Calculated properties

crystal	method	remark	result
Bi3Tc on amorphous Al2O3	r2SCAN	a learned potential made the glass	vacuum work function of the electrode cleaved from the insulator 4.043 eV; work of separation W<sub>sep</sub> without relaxation 0.143 J m⁻²
LaYO<sub>3</sub> (110)/InVO<sub>4</sub> (011) interface	r2SCAN+rVV10	-	work of interfacial separation 2.10 J m⁻²; minimum distance across the interface d<sub>min</sub> 2.09 Å; interface dipole -2.31 eV